compound, case, method, remark, isotropic ²⁹Si hyperfine coupling a [MHz], axial ²⁹Si hyperfine coupling b (A∥ = a + 2b) [MHz]
alpha-quartz silica, "Hf_Si–Mg_Si center, charge -1, spin 1/2, about C1 symmetry, nucleus: Si with 4 O at 1.61 to 1.65 Å, 4.15 Å from the atom with the most spin", DD-PBE0 on HSE06 geometries, "HSE06, which gave the structure, may spread the hole too far; the isotropic part lacks core polarization", 0.83, -0.20